## cubic ordered Hf0.125Ti0.875N (Fm-3m)
r²SCAN results
⟨ε2^inter⟩ (800–2500 nm): 8.5

## monoclinic Sr4Ga2Si5 (P2/m)
r²SCAN results
⟨ε2^inter⟩ (800–2500 nm): 21

## tetragonal TaVPd (P4/nmm)
r²SCAN results
⟨ε2^inter⟩ (800–2500 nm): 32

## rhombohedral La4Ir3 (R-3m)
r²SCAN results
⟨ε2^inter⟩ (800–2500 nm): 26